formula	space group	functional	result
Cu<sub>3</sub>VS<sub>3</sub>	P6<sub>3</sub>/mmc	r²SCAN+rVV10	formation energy per atom -0.30 eV per atom
Ta<sub>4</sub>Mn<sub>5</sub>CoAl<sub>2</sub>	C2/m	r²SCAN, by a search for non-collinear orders	net magnetic moment (non-collinear calculation) 3.13 μB per formula unit